Simulation summary

Calculations on AuZnGa (F-43m) with r²SCAN yield a crystallographic density Dx of 10.01 g/cm3, an energy relative to competing phases of -2 meV per atom, a cohesive energy of the solid of 2.77 eV per atom and a density of states at the Fermi level of 0.32 per eV per atom.

Calculations on scandium zirconate (Sc4Zr3O12) (R3) with r²SCAN yield a crystallographic density Dx of 4.84 g/cm3, an energy relative to competing phases of 13 meV per atom and a cohesive energy of the solid of 7.33 eV per atom.

With r²SCAN, we obtain for Zn4SeS3 (P-43m) a crystallographic density Dx of 4.46 g/cm3, an energy relative to competing phases of 8 meV per atom and a cohesive energy of the solid of 3.10 eV per atom.

Calculations on ZrTi5N4 (C2/m) with r²SCAN yield a crystallographic density Dx of 5.39 g/cm3, an energy relative to competing phases of 85 meV per atom, a cohesive energy of the solid of 6.41 eV per atom and a density of states at the Fermi level of 0.50 per eV per atom.

With r²SCAN, we obtain for HgCd2S3 (Cc) a crystallographic density Dx of 5.64 g/cm3, an energy relative to competing phases of 15 meV per atom and a cohesive energy of the solid of 2.52 eV per atom.

Calculations on o-phosphoric anhydride with r²SCAN yield a crystallographic density Dx of 2.66 g/cm3, an energy relative to competing phases of 7 meV per atom and a cohesive energy of the solid of 5.11 eV per atom. When it is measured, the density is 2.72 g/cm³ (O-form, orthorhombic). When P4O10 (amorphous) is measured, the cohesive energy is 1626.8 kcal/mol (atomization enthalpy at 298 K, thermochemical enthalpies).

Calculations on monoclinic scandium oxide fluoride (P2_1/c) with r²SCAN yield a crystallographic density Dx of 3.87 g/cm3, an energy relative to competing phases of -28 meV per atom and a cohesive energy of the solid of 6.64 eV per atom.

Calculations on LaMg2ZnP3 (P6_3/mmc) with r²SCAN yield a crystallographic density Dx of 3.62 g/cm3, an energy relative to competing phases of -4 meV per atom and a cohesive energy of the solid of 3.71 eV per atom.

With r²SCAN, we obtain for LaMnSbO6 (P312) a crystallographic density Dx of 5.75 g/cm3, an energy relative to competing phases of -39 meV per atom and a cohesive energy of the solid of 5.40 eV per atom.

Calculations on PrRhGe (Pnma) with r²SCAN yield a crystallographic density Dx of 8.62 g/cm3, an energy relative to competing phases of 28 meV per atom and a density of states at the Fermi level of 0.68 per eV per atom.

With r²SCAN, we obtain for MgZn2N2 (P-3m1) a crystallographic density Dx of 5.60 g/cm3, an energy relative to competing phases of 30 meV per atom and a cohesive energy of the solid of 3.17 eV per atom.

Calculations on Cd3V2O8 (C2/m) with r2SCAN+U yield a crystallographic density Dx of 5.48 g/cm3 and an energy relative to competing phases of -4 meV per atom.

With r²SCAN, we obtain for SrLaMnNbO6 (Pc) a crystallographic density Dx of 5.93 g/cm3, an energy relative to competing phases of -20 meV per atom and a cohesive energy of the solid of 6.34 eV per atom.

With r2SCAN+rVV10, we obtain for MgHgZn2Se4 (I-42m) a crystallographic density Dx of 5.62 g/cm3, an energy relative to competing phases of 29 meV per atom and a cohesive energy of the solid of 2.91 eV per atom.

Calculations on ErCr4Al8 (I4/mmm) with r²SCAN yield a crystallographic density Dx of 4.69 g/cm3, an energy relative to competing phases of 0 meV per atom and a density of states at the Fermi level of 0.29 per eV per atom.

With r²SCAN, we obtain for Li5BiO5 (C2/m) a crystallographic density Dx of 4.65 g/cm3, an energy relative to competing phases of 0 meV per atom and a cohesive energy of the solid of 3.99 eV per atom.

Calculations on CaCu4As2 (R-3m) with r2SCAN+rVV10 yield a crystallographic density Dx of 6.74 g/cm3, an energy relative to competing phases of 17 meV per atom, a cohesive energy of the solid of 3.96 eV per atom and a density of states at the Fermi level of 0.19 per eV per atom.

With r²SCAN, we obtain for ThAl (Cmcm) a crystallographic density Dx of 7.97 g/cm3, an energy relative to competing phases of 12 meV per atom, a cohesive energy of the solid of 5.13 eV per atom and a density of states at the Fermi level of 0.61 per eV per atom. Measurements on ThAl (Cmcm) find a density of 8.111 g/cm³ (X-ray density).

With r²SCAN, we obtain for A15 Zr3Sn (Pm-3n) a crystallographic density Dx of 7.28 g/cm3, an energy relative to competing phases of 24 meV per atom, a cohesive energy of the solid of 5.46 eV per atom and a density of states at the Fermi level of 1.00 per eV per atom.

With r²SCAN, we obtain for Ba2Lu2O5 (Ima2) a crystallographic density Dx of 7.31 g/cm3, an energy relative to competing phases of 36 meV per atom and a cohesive energy of the solid of 6.36 eV per atom.

Calculations on zirconium tritelluride (ZrTe3) (P2_1/m) with r2SCAN+D4 yield a crystallographic density Dx of 6.58 g/cm3 and a density of states at the Fermi level of 0.301 per eV per atom. In the lab, it shows a density of 6970 kg/m³.

Calculations on Er3CuAl3Si2 (P-62m) with r²SCAN yield a crystallographic density Dx of 6.99 g/cm3, an energy relative to competing phases of -14 meV per atom and a density of states at the Fermi level of 0.37 per eV per atom.

Calculations on RbYP4O12 (C2/c) with r2SCAN+rVV10 yield a crystallographic density Dx of 3.48 g/cm3, an energy relative to competing phases of 8 meV per atom and a cohesive energy of the solid of 5.68 eV per atom.

With r2SCAN+rVV10, we obtain for Tl2MnSnTe4 (I-42m) a crystallographic density Dx of 7.07 g/cm3, an energy relative to competing phases of -9 meV per atom and a cohesive energy of the solid of 3.09 eV per atom.